DFT results

Ag3Sc3HfTe8 [R-3m] was studied in r²SCAN+rVV10, where its elastic constant (C11) equals 91.2 GPa, its elastic constant (C12) equals 30.3 GPa, its elastic constant (C13) equals 35.8 GPa, its elastic constant (C33) equals 70.7 GPa, its elastic constant (C44) equals 11.5 GPa and its elastic constant (C14) equals -4.8 GPa. Within r²SCAN+rVV10, Na2CdBr4 [No. 65] is found to have an elastic constant (C11) of 26.6 GPa, an elastic constant (C12) of 8.5 GPa, an elastic constant (C13) of 13.3 GPa, an elastic constant (C22) of 35.5 GPa, an elastic constant (C23) of 9.4 GPa and an elastic constant (C33) of 43.5 GPa.